Compound; Space group; System; Theory; Remark; Surface energy [J/m2]
vanadium rhodium germanide (V2Rh5Ge); #55; (201)-oriented surface; r²SCAN; -; 1.95
LaGaTeO6 (10-12); #163; -; r²SCAN; -; 1.06
cerium bismuth sulfide (Ce3Bi2S); #164; (10-13)-oriented surface; r²SCAN; -; 0.65
Ca3NiPd intermetallic; #11; (001)-oriented surface, NSP calculation; r²SCAN; -; 0.74
Ba8GaRh7F40; P-1; (11-2) surface; r²SCAN; -; 0.68
Ta2W intermetallic; #139; (105)-oriented surface; r²SCAN; -; 3.00
barium dititanate (BaTi2O5); #5; (001)-oriented surface, alternate slab termination; r²SCAN; may be polar; 1.52
PbBiVO5; C2/m; (310) surface; r²SCAN; -; 0.43